Calculated properties

Li5AgCl6 (space group P-3m1), -4.5% uniaxial strain along [1-100]
functional: HSE06@PBE
calculated band gap: 4.97 eV

TiTa2Co9 (space group P4/mmm)
functional: LAK
calculated band gap: 0.00 eV

ordered Hf0.5Zr0.25Ti0.25O2 (space group P-4m2)
functional: PBEsol
calculated band gap: 2.32 eV

Ag2BeSiO4 (space group Pc)
functional: HSE06@PBE
calculated band gap: 2.56 eV

ordered Hf0.5Zr0.5S2, sheet, strained +1.5% along both in-plane axes
functional: PBEsol
calculated band gap: 1.25 eV

ordered Li0.5Na0.5CoO2 (space group C2/m)
functional: RPBE
calculated band gap: 0.79 eV

Sb2SSeTe (space group R3m)
functional: LDA
calculated band gap: 0.49 eV

CoNi3Si8 (space group Cmmm)
functional: vdW-DF
calculated band gap: 0.00 eV

Ru2CoNiSi8 (space group Cm), -2% strain applied along the [010] axis
functional: PBE
calculated band gap: 0.00 eV

Rb2CdHfSe4 (space group P-6m2), (0001)-plane biaxial strain: +0.75%
functional: rev-vdW-DF2
calculated band gap: 0.00 eV

KLaHf2O6 (space group Amm2), at 8 GPa, starting from the Cm structure
functional: PBEsol
calculated band gap: 3.50 eV

ordered InP0.375As0.625 (space group Pm), Pm configuration, 42% heteroatomic pairs
functional: PBEsol
calculated band gap: 0.00 eV

galena (lead(II) sulfide)
functional: HSE06
calculated band gap: 0.63 eV
observed: band gap = 0.41 eV (bulk)

TlNaF2 (space group R-3m)
functional: r2SCAN+D3(BJ)
calculated band gap: 2.76 eV

HfSn2GeO8 (space group Pmmm)
functional: PBE0@PBE
calculated band gap: 3.76 eV

ordered In2S2.5Se0.5 (space group C2), +0.5% strain applied along the [100] axis
functional: LDA
calculated band gap: 0.20 eV